First-principles data

We ran DFT (r2SCAN) on fluorite-type CoSi2 (space group Fm-3m) (remark: without LO-TO splitting) and found that its highest optical phonon frequency at Γ is 349 cm⁻¹.
When Cd4 Mg1 Te5 (space group Imm2) is calculated with MACE-MPA-0 (machine-learned potential) (remark: without LO-TO splitting), the highest optical phonon frequency at Γ is 225 cm⁻¹.